Computed values

hybrid DFT (HSE06) predicts that Sr$_{Al}$ in w-AlN (charge -1) has a radial distance R of the 3 nearest N atoms from Sr of 2.26 Å, a k$_{stretch}$(Sr–N) for the 3 nearest N atoms of 10.0 eV/Å², a Sr–N distance (4th nearest N atom) of 2.34 Å and a k$_{stretch}$(Sr–N) for the 4th nearest N of 7.6 eV/Å².